In-Zn-O in the amorphous phase (In:Zn at. ratio 2:1), O atom (bonded to 3 In and 1 Zn; 2.67 Å from the defect) at an O vacancy holding two H (charge +2; as one H on metal and a hydroxyl; the missing O was bonded to 4 In; nearest metals In at 1.9 Å, In at 2.0 Å, In at 2.4 Å, In at 2.6 Å and In at 3.3 Å); DFT-r2SCAN (remark: not checked against measurements; a learned potential made the glass; includes a lasting rearrangement of the glass; without the cell's charged background, about 0.2 eV higher per unit of positive charge; with the core hole its sign may differ); initial-state O 1s binding-energy shift (relative to its element's mean in the defect-free film) -0.07 eV; initial-state O 1s binding-energy shift (relative to the same atom without the defect) 0.08 eV